{"formula": "Fr₃Sb", "sg": "No. 139", "xc": "PBEsol", "remark": "doubtful: the gap is so narrow that the bands may be crossed or inverted", "computed E_g [eV]": 0.09}
{"formula": "IrP₂", "sg": "No. 14", "xc": "PBEsol", "computed E_g [eV]": 0.73, "measured": "optical gap 1.1 eV (arsenopyrite, single crystal, 295 K, contains 0.24 wt% Sn and 0.006 wt% Cu, optical absorption)"}